DFT results

At the HSE level, N on O's site with added H near the interface of amorphous SiO2 on amorphous InGaZnO4 (model 2) (at a depth of 1.5 Å in amorphous InGaZnO4 from interface 1) (remark: one site in one model; the passivant doesn't stay bonded at the defect; its depth differs with its charge) shows a net spin moment (charge state +6) of 0.00 μB. According to HSE, an As vacancy with added 2 H near the interface of Al2O3 on As-terminated In0.5Ga0.5As(001) (1.1 Å into the In0.5Ga0.5As from interface 1, the upper As-terminated (001) face of In0.5Ga0.5As against Al2O3) (remark: one site in one model) has a net spin moment (charge state -1) of 0.00 μB. At the HSE level, a regular Ge-Ge bond near the interface of GeO2 on Ge(001) (model 2) (0.3 Å into the Ge from interface 1, at a site bonded to 3 Ge + 1 O) (remark: one site in one model) shows a net spin moment (charge state +2) of 0.00 μB and a shortest distance across the site, Ge-Ge (charge state +2) of 3.66 Å. According to HSE, interstitial H near the interfaces of ZrO2 over SiO2 on Si(001) (0.4 Å into amorphous ZrO2 from interface 2, the first SiO2/ZrO2 interface, bonded to 1 O at charge +1 and to 2 Zr at charge -1) (remark: one site in one model) has a net spin moment (charge state +1) of 0.00 μB, a length of the H atom's shortest bond, to O (charge state +1) of 0.974 Å and an intrinsic atomic orbital (IAO) charge of the H atom (charge state +1) of 0.39 e. According to HSE06-D3(BJ) on r²SCAN+rVV10 geometries, free-standing graphene with a four-atom hole (one C and its three neighbours) whose 6 rim atoms each carry one H (in a periodic sheet of 74 atoms) has a net spin moment of 2 μB. At the HSE level, a near-interface H_i at the GaN(1-100)/SiO2 interface (host a-SiO2, depth from interface 1: 3.3 Å, bonded neighbors: 1 O at q = +1, 1 Si at q = -1) (remark: one site in one model) shows a net spin moment (charge state 0) of 1 μB, an intrinsic atomic orbital (IAO) charge of the H atom (charge state 0) of 0.02 e and a largest Hirshfeld spin of one atom, on H (charge state 0) of 0.76 μB. According to HSE, interstitial F near the interface of HfO2/SiO2 on Si(001) (model 2) (0.2 Å into the amorphous SiO2 from interface 3, the second interface of SiO2 with HfO2, bonded to 1 Hf at charge -1) (remark: one site in one model) has a net spin moment (charge state -1) of 0.00 μB, a length of the F atom's shortest bond, to Hf (charge state -1) of 1.951 Å and an intrinsic atomic orbital (IAO) charge of the F atom (charge state -1) of -0.51 e. At the HSE level, interstitial-type N defect near the boundary of non-crystalline HfO2 on non-crystalline InGaZn4O7 (0.6 Å into the amorphous HfO2 from interface 2, bonded to 3 O at charge +5, bonded to 1 Hf + 1 In + 1 O + 1 Zn at charge -1) (remark: one site in one model) shows a net spin moment (charge state +1) of 2 μB, a length of the N atom's shortest bond, to O (charge state +1) of 1.223 Å, an intrinsic atomic orbital (IAO) charge of the N atom (charge state +1) of -0.29 e and a largest Hirshfeld spin of one atom, on N (charge state +1) of 0.92 μB. According to HSE, interstitial O near the interface of amorphous Al2O3 on amorphous InGa3Zn2O8 (5.4 Å into the amorphous Al2O3 from interface 1, bonded to 1 Al + 1 O at charge 0, bonded to 3 Al at charge -2) (remark: one site in one model) has a net spin moment (charge state -1) of 1 μB, a length of the O atom's shortest bond, to Al (charge state -1) of 1.870 Å, an intrinsic atomic orbital (IAO) charge of the O atom (charge state -1) of -0.53 e and a largest Hirshfeld spin of one atom, on O (charge state -1) of 0.69 μB. At the HSE level, a regular Si atom (as a self-trapping site) near the interface of SiO2 on Si(001) (model 3) (distance to interface 2 = 3.4 Å, in a-SiO2, O coordination number 4) (remark: one site in one model) shows a net spin moment (charge state 0) of 0.00 μB. According to HSE, Ga vacancy point defect near the junction of GaN(0001) and Al0.5Ga0.5N lattice-coherent with it in the plane (1.0 Å deep in GaN from interface 1, the Ga-polar (0001) face of GaN in contact with Al0.5Ga0.5N, 4-fold N coordinated) (remark: one site in one model) has a net spin moment (charge state -1) of 2 μB, a shortest distance across the vacancy, N-N (charge state -1) of 3.48 Å and a largest Hirshfeld spin of one atom, on N (charge state -1) of 0.74 μB. At the HSE level, V_O–H complex near the a-La2O3/a-SiO2 interface (at a depth of 6.1 Å in amorphous La2O3 from interface 1) (remark: one site in one model; the passivant doesn't stay bonded at the defect; its depth differs with its charge) shows a net spin moment (charge state +3) of 0.00 μB, a length of the H atom's shortest bond, to O (charge state +3) of 0.983 Å and an intrinsic atomic orbital (IAO) charge of the H atom (charge state +3) of 0.35 e.